Computed values

SrLaCuGe3 [#69]; r²SCAN; shear modulus 49.4 GPa; Young modulus 120 GPa; Poisson's ratio σ 0.21; theoretical density 6.08 g/cc; bulk modulus B 68.8 GPa; universal anisotropy index (5G_V/GR + KV/KR − 6) 0.10
HfGe(BO3)2 [#148]; r²SCAN; shear modulus 56.0 GPa; Young modulus 147 GPa; Poisson's ratio σ 0.31; theoretical density 5.50 g/cc; bulk modulus B 123 GPa; universal anisotropy index (5G_V/GR + KV/KR − 6) 1.2